First-principles data

According to rev-vdW-DF2, the band of the antisymmetric Ru-C stretch of C bonded to O and Ru (one mode per cell) at the reacting site after the step O-Ru(C5H5)(CO)2* + H2O → O-Ru(OH)(CO)2* + CpH (earlier: RuCpEt(CO)2 binds at O-H and loses Et as C2H6) on α-cristobalite SiO2(101) with 4.9 single silanols per nm² (1.6 nm² cell) (remark: such values missed their lab check in r2SCAN+rVV10; the product may have lower forms; less sure, as it couples to atoms that were held) has a harmonic frequency of 525 1/cm.